We ran r²SCAN+U on weberite-type Ag2NiAlF7 and found that its K_0 is 88 GPa.

We ran r²SCAN+rVV10 on ZnFeB4C16N16 (P-3m1) and found that its K_0 is 20 GPa.

When Mn5GeSi2 (Cmcm) is calculated with r²SCAN, the K_0 is 142 GPa.

We ran r²SCAN+rVV10 on AgSn3Te4 (R-3m) and found that its K_0 is 52 GPa.